PBE predicts that GeSi7C8 (P3m1, no. 156) (-0.75% uniaxial deformation along [0001]) has a CBM effective mass of 0.36 m0.
PBEsol gives ZnO (under biaxial strain of -3% in the (0001) plane) an elastic strain energy of 15.96 meV per atom and a mean in-plane stress σ_∥ (positive = tensile) of -6.562 GPa.
r2SCAN predicts that Mg2Cd4S3Se3 (P3m1) (at 2 GPa) has a computed direct band gap of 1.583 eV.
vdW-DF2 gives SnGeTe2 (P4/mmm, no. 123) (under biaxial strain of +1% in the (001) plane) an elastic strain energy of 2.219 meV per atom and a mean in-plane stress σ_∥ (positive = tensile) of 0.937 GPa.
HSE06@PBE predicts that palmierite-type Ba3Nb2O8 (R-3m) has a computed E_gap of 6.1 eV.
PBE gives V6W6Fe (R-3m, no. 166) a computed band gap on the k-point mesh, which may exceed the true gap (0 if below 0.1 eV) of 0.00 eV.
PET-MAD-S 1.6 (machine-learned potential) predicts that InAg7O4 (C2/m, no. 12) (at a pressure of 20 GPa) has a mean atomic volume of 14 Å³/atom.
RPBE gives MgO (+2.4% biaxial strain in (111), no Poisson relaxation) an elastic strain energy of 12.48 meV per atom and a mean in-plane stress σ_∥ (positive = tensile) of 7.929 GPa.
r2SCAN gives PdMnSb (F-43m, no. 216) (lattice fixed to that of NiMnSb) a magnetic moment of 1.3 μB per atom. Experimentally, unstrained PdMnSb (C1b, F-43m) has a saturation moment per atom of 1.32 μB.
LDA predicts that VSnS2Se2 (P3m1, no. 156) (under biaxial strain of +1% in the (0001) plane) has a mean density of states in a window of roughly ±0.2 eV centred on E_F of 0.442 states/eV per atom, an electron spin polarization in an energy window around E_F of 79.01 % and a largest single-site spin moment (m_max) of 1.427 μB.
PET-OMat-S (machine-learned potential) gives Pd2Ir2GeSi3 (Pm, no. 6) an incompressibility of 162 GPa.
MACE-MPA-0 (machine-learned potential) predicts that BaSrTiO4 (I4mm) has a mean atomic volume of 15 Å³/atom.
PET-OMAD-S (machine-learned potential) predicts that Zn2SSe (P-4m2) has a mean atomic volume of 21 Å³/atom.
PBE predicts that Y5Fe4Rh11B4 (P4/mmm, no. 123) has a largest single-site spin moment (m_max) of 1.950 μB.
PBEsol gives LaH2F (P6/mmm, no. 191) (+1% uniaxial deformation along [11-20]) a lattice parameter along the a axis of 4.140 Å, a lattice constant c of 4.609 Å, a volumetric mass density of 3.858 g/cm³, a mean nearest-neighbour (NN) spacing of 2.336 Å, a shortest La–neighbor distance in the first coordination shell of 2.305 Å and a distance from La to its farthest first-shell neighbor of 2.402 Å.
PBE+U gives ZnVF5 (C2/c, no. 15) a lattice parameter along the a axis of 8.685 Å, a lattice parameter b of 6.253 Å, a lattice constant c of 7.670 Å and a β (conventional cell) of 116.8 degrees.
PET-OMat-S (machine-learned potential) predicts that Fe2CoMn (P4/mmm) has an incompressibility of 93 GPa.
PBE predicts that GaAl2BN4 (Pm, no. 6) has a lowest q = 0 optical phonon frequency ν_opt (minus sign if imaginary) of -158.2 cm⁻¹, an average high-frequency dielectric constant of 5.058 and a n_avg (long-wavelength limit, mean over directions) of 2.249.
PBE gives RuNbC2 (P-6m2, no. 187) (at a pressure of 6 GPa) a mean atomic volume of 12 Å³/atom.
PBE gives BaYAu2O5 (P4/mmm, no. 123) a heat of formation of -1.5 eV per atom.
PBEsol predicts that AgS4Cl (I4_1/a, no. 88) (lattice fixed to that of AgS4Br) has a mean nearest-neighbour (NN) spacing of 2.254 Å and an average nearest-neighbor distance at the 8-coordinate Cl site of 3.321 Å.
r2SCAN predicts that SiGeO4 (F-43m) has a CBM effective mass of 0.50 m0.
MACE-MPA-0 (machine-learned potential) predicts that Ge2Sb2SeTe4 (Cm, no. 8) (under biaxial strain of -1.5% in the (010) plane) has an elastic strain energy of 2.330 meV per atom and a mean in-plane stress σ_∥ (positive = tensile) of -0.329 GPa.
SevenNet-l3i5 (machine-learned potential) predicts that Ba2SrNb3O9 (P4/mmm, no. 123) has a G_VRH of 74.35 GPa, a Young's modulus (Voigt–Reuss–Hill average) of 194.3 GPa, a Voigt-Reuss-Hill Poisson ratio ν_VRH of 0.307, a v_L (polycrystal) of 6.584 km/s, a transverse acoustic velocity v_T in polycrystalline form of 3.476 km/s and a Debye temperature Θ_D from the average sound velocity of 478.6 K.
SevenNet-l3i5 (machine-learned potential) gives In4Al3GaS12 (R3, no. 146) a mean atomic volume of 20 Å³/atom.
MACE-MPA-0 (machine-learned potential) gives B20 CoSi (P2_13, no. 198) (+3.6% biaxial strain in (001), no Poisson relaxation) an elastic strain energy of 43.58 meV per atom and a mean in-plane stress σ_∥ (positive = tensile) of 15.97 GPa.
HSEsol predicts that RbCdF3 (Pm-3m, no. 221) (lattice fixed to that of RbMnF3) has a computed E_gap of 5.2 eV.
MACE-MPA-0 (machine-learned potential) gives Rb2KTaO8 (I-42m) a mean atomic volume of 17 Å³/atom.
PET-OMat-S (machine-learned potential) predicts that K2ZrMoO6 (P4/mmm, no. 123) has a G_VRH of 92.40 GPa, a Young's modulus (Voigt–Reuss–Hill average) of 227.1 GPa, a C11 of 336.4 GPa, a C12 of 58.09 GPa, a C13 of 56.06 GPa and a C33 of 253.9 GPa.
PBE predicts that Sc2Co3Si5 (C2/c, no. 15) has a magnetic moment of 0.0 μB per atom.
r2SCAN predicts that Ir4Pd4GeSi7 (Pm) (+4.5% shear strain between [010] and [001]) has a computed E_gap of 0.0 eV.
PBEsol gives SnWO5 (Pmn2_1, no. 31) (remark: doubtful: it includes the strain energy of another functional's geometry) a heat of formation of -1.8 eV per atom.